First-principles data

[LDA on r2SCAN+rVV10 geometries] freestanding ZrO2 membrane with (111) faces and 5 cation layers, derived from the centrosymmetric Pbcn polymorph, 2 adsorbed H2O per face per 48 Å² surface unit cell, indices based on a 5.0 × 5.6 × 5.2 Å unit cell (remark: not checked against measurements; the Pbcn crystal isn't quite a minimum; it may have no barrier to the lower form; only metastable): ΔE vs. bulk m-phase (P21/c) and free H2O at 0 K = 229.0 meV per cation